At the r2SCAN level, Ni5Te8 (C2/m) shows a density of states within about 0.4 eV of the Fermi energy of 0.563 states/eV per atom.
According to PBEsol, Sr3TiFe2O9 (P4/mmm) (uniaxially strained by +1.6% along [110]) has a density of states within about 0.4 eV of the Fermi energy of 0.206 states/eV per atom, a spin polarization ratio near the Fermi energy of -33.86 %, a highest spin magnetic moment among all atomic sites of 2.674 μB, a strain energy per atom of 2.242 meV per atom and a σ_uniaxial (tensile > 0) of 4.188 GPa.